Simulation summary

We ran DFT (PBEsol) on Ti2CGe MAX phase [P63/mmc] (+1% biaxial strain in the (0001) plane) and found that its intrinsic resistivity at 300 K is 17.1 uOhm cm. In the lab, unstrained Ti2CGe (211 MAX phase, P63/mmc) shows a resistivity of 30 μΩ cm (300 K).
We ran DFT (PBEsol) on In2Ni [I4/mcm, no. 140] (on the lattice of Zr2Ni) and found that its intrinsic resistivity at 300 K is 8.5 uOhm cm.